DFT results

At the r2SCAN+rVV10 level, an adsorbed Cu monomer on compressively strained W(110) (3%, biaxial) shows a nearest-neighbor W distance at the lowest-energy site of 2.50 angstrom, a height h at the preferred adsorption site, above the top atom of the clean surface of 1.95 angstrom, a net atomic charge from Bader analysis at the most stable site of -0.18 e and an unsigned Hirshfeld spin moment of the adatom in its ground-state adsorption site of 0.00 Bohr magnetons.